r2SCAN+rVV10 run on PbNb2CF2 (P-3m1) finished: formation energy = -1.53 eV/atom